Computed values

Li2GeF6 [P-31m] was studied in RPA@r2SCAN, where its energy of formation equals -2.90 eV per atom.

Within r2SCAN+rVV10, Pb4SnSTe4 [R-3m] (-1% biaxial strain in the (10-10) plane) is found to have a volume of 31.6 Å³ per atom.

Within TPSSh, Br$_2$HfI$_4$Ru [C2/m] (remark: doubtful: it includes the strain energy of another functional's geometry) is found to have an energy of mixing from HfRuI6 and HfRuBr6 in the P-31m structure of 1.260 meV/atom.

NbAu4 [I4/m] (-1.6% uniaxial strain along [001]) was studied in PET-OMat-S (machine-learned potential), where its energy relative to the unstrained cell equals 0.691 meV/atom and its uniaxial stress, positive in tension equals -0.677 GPa.